Calculated properties

wurtzite zinc oxide in P6₃mc, complex formed by a N atom occupying an O lattice site and a Na atom occupying a Zn lattice site, charge +2, C1 symmetry, atom: the defect's N, with 1 O, 2 Zn and 1 Na as neighbours | r2SCAN | single-atom (Einstein) wavenumber (stiffest axis, with all other atoms held) 1071 cm-1 | single-atom (Einstein) wavenumber (middle axis, with all other atoms held) 418 cm-1 | single-atom (Einstein) wavenumber (softest axis, with all other atoms held) 177 cm-1